Simulation summary

Q: What does DFT-r2SCAN give for Al at the (10-12)[1-210] symmetric tilt grain boundary in hcp Ru (substituting on the most open Ru site, one solute atom per 0.69 nm²) (remark: this method missed its lab check)?
A: The impurity segregation energy with respect to the substitutional position in bulk Ru (negative = attractive) is -0.10 eV.